crystal	system	functional	remark	mean energy of the third-lowest majority-spin Nb d level in the conduction band (above the valence band edge) [eV]	bottom of the third-lowest majority-spin Nb d level in the conduction band (above the valence band edge) [eV]	top of the third-lowest majority-spin Nb d level in the conduction band (above the valence band edge) [eV]	filling of the third-lowest majority-spin Nb d level in the conduction band [%]	share on Nb of the third-lowest majority-spin Nb d level in the conduction band [%]
InGaZnO4 (R3m) with Nb on 25% of the Ga sites (3.1×10²¹ cm⁻³)	crystal with Ga and Zn in separate layers, periodic array of neutral dopants, at the undoped r2SCAN lattice, site symmetry m, no spin-orbit coupling	r2SCAN	not checked against measurements; another form is close in energy, and other methods may prefer it; dopant states pin the Fermi level, so the carrier count is an estimate	4.16	3.74	4.78	0.0	61